- amorphous In-Ga-Zn oxide (In:Ga:Zn = 5:1:6), In atom (with a share of the trapped electrons; neighbours O at 2.06, 2.13 and 2.15 Å; nearest metal In at 2.73 Å; 2.67 Å from the defect) at interstitial H (charge -1; as a hydroxyl; nearest metals Zn at 2.6 Å, In at 2.7 Å, Ga at 2.8 Å, Zn at 2.8 Å and In at 2.8 Å): r2SCAN (remark: a learned potential made the glass; it may ionize in a larger cell; metals trap two of the electrons, and in HSE06 such forms are almost never as stable as charge +1) excess s-electron population in the atomic sphere over that of the same atom in the absence of the defect 0.09
- amorphous gallium zinc oxide with an atomic Ga:Zn ratio of 1:2, Ga atom (with a share of the trapped electrons; neighbours O at 1.89, 1.91 and 1.99 Å; nearest metal Zn at 2.37 Å; 4.7 Å from the defect) at interstitial H (charge -1; as a hydroxyl; nearest metals Zn at 2.4 Å, Zn at 2.5 Å, Zn at 2.6 Å, Zn at 2.6 Å and Ga at 3.2 Å): r2SCAN (remark: a learned potential made the glass; metals trap two of the electrons, and in HSE06 such forms are almost never as stable as charge +1; includes a lasting rearrangement of the glass) excess s-electron population in the atomic sphere over that of the same atom in the absence of the defect 0.15
- amorphous In-Ga-Zn oxide (In:Ga:Zn = 3:1:1), In atom (with a share of the trapped electrons; neighbours O at 2.14, 2.18, 2.22 and 2.23 Å; nearest metal Ga at 2.60 Å; 2.26 Å from the defect) at an O vacancy holding one H (charge -1; as H on metal; the missing O was bonded to 3 In and 1 Zn; nearest metals In at 2.0 Å, Zn at 2.2 Å, In at 2.3 Å, In at 2.3 Å and Ga at 3.0 Å): r2SCAN (remark: a learned potential made the glass; it may ionize in a larger cell; metals trap two of the electrons, and in HSE06 such forms are almost never as stable as charge +1; includes a lasting rearrangement of the glass) excess s-electron population in the atomic sphere over that of the same atom in the absence of the defect 0.14
- In-Ga-Zn oxide (amorphous, 1:1:2 metal atomic ratio), Ga atom (with a share of the trapped electrons; neighbours O at 1.94, 1.98 and 2.00 Å; nearest metal Zn at 2.49 Å; 4.29 Å from the defect) at interstitial H (charge -1; as a hydroxyl; nearest metals Zn at 2.4 Å, Zn at 2.5 Å, Zn at 2.6 Å, Zn at 2.7 Å and In at 2.8 Å): r2SCAN (remark: a learned potential made the glass; it may ionize in a larger cell; metals trap two of the electrons, and in HSE06 such forms are almost never as stable as charge +1) excess s-electron population in the atomic sphere over that of the same atom in the absence of the defect 0.18
- amorphous gallium zinc oxide with an atomic Ga:Zn ratio of 1:5, Zn atom (with a share of the trapped electrons; neighbours O at 1.99, 2.03 and 2.13 Å; nearest metal Ga at 2.47 Å; 2.48 Å from the defect) at interstitial H (charge -1; as a hydroxyl; nearest metals Zn at 2.4 Å, Ga at 2.4 Å, Zn at 2.5 Å, Zn at 2.7 Å and Zn at 2.7 Å): r2SCAN (remark: a learned potential made the glass; metals trap two of the electrons, and in HSE06 such forms are almost never as stable as charge +1; includes a lasting rearrangement of the glass) excess s-electron population in the atomic sphere over that of the same atom in the absence of the defect 0.07
- amorphous indium zinc oxide with an atomic In:Zn ratio of 2:1, In atom (with a share of the trapped electrons; neighbours O at 2.19, 2.22, 2.26 and 2.27 Å; nearest metal In at 2.85 Å; 2.15 Å from the defect) at an O vacancy (charge 0; the missing O was bonded to 3 In and 1 Zn; nearest metals In at 2.0 Å, In at 2.1 Å, In at 2.5 Å, Zn at 2.8 Å and In at 3.0 Å): r2SCAN (remark: a learned potential made the glass; it may ionize in a larger cell) excess s-electron population in the atomic sphere over that of the same atom in the absence of the defect 0.13
- amorphous indium gallium oxide with an atomic In:Ga ratio of 2:1, In atom (with a share of the trapped electrons; neighbours O at 2.10, 2.21, 2.24, 2.29 and 2.37 Å; nearest metal Ga at 3.10 Å; 2.06 Å from the defect) at an O vacancy (charge 0; the missing O was bonded to 2 In and 1 Ga; nearest metals In at 1.9 Å, In at 2.1 Å, Ga at 2.2 Å, In at 3.6 Å and In at 3.6 Å): r2SCAN (remark: a learned potential made the glass; it may ionize in a larger cell) excess s-electron population in the atomic sphere over that of the same atom in the absence of the defect 0.07
- a-InGaZnO4 obtained at a quenching rate of 3 K ps⁻¹, In atom (with a share of the trapped electrons; neighbours O at 2.09, 2.17 and 2.18 Å; nearest metal In at 2.84 Å; 2.15 Å from the defect) at an O vacancy holding one H (charge -1; as H on metal; the missing O was bonded to 2 In and 2 Zn; nearest metals In at 1.7 Å, Zn at 1.9 Å, In at 2.1 Å, Zn at 2.4 Å and Ga at 3.4 Å): r2SCAN (remark: a learned potential made the glass; it may ionize in a larger cell; metals trap two of the electrons, and in HSE06 such forms are almost never as stable as charge +1) excess s-electron population in the atomic sphere over that of the same atom in the absence of the defect 0.18
- amorphous In-Ga-Zn oxide (In:Ga:Zn = 1:2:1), In atom (with a share of the trapped electrons; neighbours O at 2.11, 2.22 and 2.59 Å; nearest metal Zn at 2.64 Å; 3.1 Å from the defect) at interstitial H (charge -1; as a hydroxyl; nearest metals In at 2.6 Å, In at 2.6 Å, Ga at 2.7 Å, Ga at 2.8 Å and Ga at 3.0 Å): r2SCAN (remark: a learned potential made the glass; metals trap two of the electrons, and in HSE06 such forms are almost never as stable as charge +1; includes a lasting rearrangement of the glass) excess s-electron population in the atomic sphere over that of the same atom in the absence of the defect 0.31
- In-Ga-Zn oxide (amorphous, 10:1:1 metal atomic ratio), Ga atom (with a share of the trapped electrons; neighbours O at 1.84, 1.88 and 1.91 Å; nearest metal In at 2.86 Å; 1.61 Å from the defect) at an O vacancy with one H 2.7 Å away (charge -1; as H on metal; the missing O was bonded to 3 In; the metals nearest to the vacant site are Ga at 1.6 Å, In at 2.1 Å, In at 2.1 Å, In at 2.2 Å and In at 3.9 Å): r2SCAN (remark: a learned potential made the glass; it may ionize in a larger cell; metals trap two of the electrons, and in HSE06 such forms are almost never as stable as charge +1) excess s-electron population in the atomic sphere over that of the same atom in the absence of the defect 0.07
- In-Ga-Zn oxide (amorphous, 1:3:6 metal atomic ratio), Ga atom (with a share of the trapped electrons; neighbours O at 1.87, 1.99, 2.00 and 2.07 Å; nearest metal Ga at 2.47 Å; 2.6 Å from the defect) at interstitial H (charge -1; as a hydroxyl; nearest metals Zn at 2.4 Å, In at 2.6 Å, Ga at 2.6 Å, Ga at 2.6 Å and Zn at 2.7 Å): r2SCAN (remark: a learned potential made the glass; metals trap two of the electrons, and in HSE06 such forms are almost never as stable as charge +1) excess s-electron population in the atomic sphere over that of the same atom in the absence of the defect 0.05
- amorphous In-Ga oxide (In:Ga = 1:1), In atom (with a share of the trapped electrons; neighbours O at 2.09, 2.11, 2.16 and 2.56 Å; nearest metal In at 2.79 Å; 4.7 Å from the defect) at interstitial H (charge -1; as a hydroxyl; nearest metals Ga at 2.6 Å, In at 2.7 Å, In at 2.9 Å, In at 2.9 Å and Ga at 2.9 Å): r2SCAN (remark: a learned potential made the glass; metals trap two of the electrons, and in HSE06 such forms are almost never as stable as charge +1) excess s-electron population in the atomic sphere over that of the same atom in the absence of the defect 0.10
- amorphous In-Ga-Zn oxide (In:Ga:Zn = 3:2:1), In atom (with a share of the trapped electrons; neighbours O at 2.18, 2.18, 2.18 and 2.31 Å; nearest metal In at 2.84 Å; 3.67 Å from the defect) at an O vacancy holding one H (charge -1; as H on metal; the missing O was bonded to 1 In, 1 Ga and 1 Zn; nearest metals Zn at 1.9 Å, Ga at 1.9 Å, In at 2.2 Å, Ga at 3.2 Å and In at 3.7 Å): r2SCAN (remark: a learned potential made the glass; metals trap two of the electrons, and in HSE06 such forms are almost never as stable as charge +1) excess s-electron population in the atomic sphere over that of the same atom in the absence of the defect 0.13
- amorphous indium zinc oxide with an atomic In:Zn ratio of 1:2, In atom (with a share of the trapped electrons; neighbours O at 2.18, 2.21, 2.22 and 2.35 Å; nearest metal Zn at 2.65 Å; 1.7 Å from the defect) at an O vacancy (charge 0; the missing O was bonded to 2 In and 2 Zn; nearest metals In at 1.7 Å, Zn at 2.1 Å, Zn at 2.4 Å, In at 2.6 Å and Zn at 3.2 Å): r2SCAN (remark: a learned potential made the glass; it may ionize in a larger cell) excess s-electron population in the atomic sphere over that of the same atom in the absence of the defect 0.14
- amorphous indium gallium oxide with an atomic In:Ga ratio of 1:5, In atom (with a share of the trapped electrons; neighbours O at 2.13, 2.20, 2.29 and 2.32 Å; nearest metal Ga at 2.86 Å; 1.69 Å from the defect) at an O vacancy (charge 0; the missing O was bonded to 1 In and 2 Ga; nearest metals Ga at 1.4 Å, In at 1.7 Å, Ga at 2.6 Å, Ga at 3.5 Å and Ga at 3.5 Å): r2SCAN (remark: a learned potential made the glass; includes a lasting rearrangement of the glass) excess s-electron population in the atomic sphere over that of the same atom in the absence of the defect 0.11
- amorphous In-Ga-Zn oxide (In:Ga:Zn = 1:4:1), In atom (with a share of the trapped electrons; neighbours O at 2.15, 2.18, 2.22 and 2.24 Å; nearest metal Zn at 2.84 Å; 1.71 Å from the defect) at an O vacancy (charge 0; the missing O was bonded to 1 In, 1 Ga and 2 Zn; nearest metals Zn at 1.7 Å, In at 1.7 Å, Zn at 1.8 Å, Ga at 2.4 Å and Ga at 3.6 Å): r2SCAN (remark: a learned potential made the glass) excess s-electron population in the atomic sphere over that of the same atom in the absence of the defect 0.10
- amorphous indium gallium oxide with an atomic In:Ga ratio of 1:2, Ga atom (with a share of the trapped electrons; neighbours O at 1.84, 1.95 and 2.05 Å; nearest metal Ga at 2.63 Å; 1.49 Å from the defect) at an O vacancy (charge 0; the missing O was bonded to 3 Ga; nearest metals Ga at 1.5 Å, Ga at 1.5 Å, Ga at 2.4 Å, Ga at 3.0 Å and Ga at 3.0 Å): r2SCAN (remark: a learned potential made the glass) excess s-electron population in the atomic sphere over that of the same atom in the absence of the defect 0.13
- amorphous indium zinc oxide with an atomic In:Zn ratio of 1:3, In atom (with a share of the trapped electrons; neighbours O at 2.14, 2.15, 2.26 and 2.42 Å; nearest metal In at 2.84 Å; 2.02 Å from the defect) at an O vacancy holding one H (charge -1; as H on metal; the missing O was bonded to 3 In and 1 Zn; nearest metals In at 1.6 Å, In at 2.0 Å, Zn at 2.3 Å, In at 2.7 Å and In at 3.6 Å): r2SCAN (remark: a learned potential made the glass; it may ionize in a larger cell; metals trap two of the electrons, and in HSE06 such forms are almost never as stable as charge +1) excess s-electron population in the atomic sphere over that of the same atom in the absence of the defect 0.11
- amorphous In-Ga oxide (In:Ga = 3:1), In atom (with a share of the trapped electrons; neighbours O at 2.11, 2.15, 2.15 and 2.21 Å; nearest metal In at 2.86 Å; 3.98 Å from the defect) at interstitial H (charge -1; as a hydroxyl; nearest metals In at 2.5 Å, In at 2.6 Å, In at 2.8 Å, In at 3.0 Å and In at 3.3 Å): r2SCAN (remark: a learned potential made the glass; it may ionize in a larger cell; metals trap two of the electrons, and in HSE06 such forms are almost never as stable as charge +1) excess s-electron population in the atomic sphere over that of the same atom in the absence of the defect 0.08
- In-Ga-Zn oxide (amorphous, 2:1:1 metal atomic ratio), Ga atom (with a share of the trapped electrons; neighbours O at 1.85, 1.85 and 2.00 Å; nearest metal Ga at 2.43 Å; 1.7 Å from the defect) at an O vacancy (charge 0; the missing O was bonded to 1 In and 2 Ga; nearest metals Ga at 1.1 Å, Ga at 1.7 Å, In at 2.6 Å, In at 3.0 Å and Zn at 3.3 Å): r2SCAN (remark: a learned potential made the glass) excess s-electron population in the atomic sphere over that of the same atom in the absence of the defect 0.08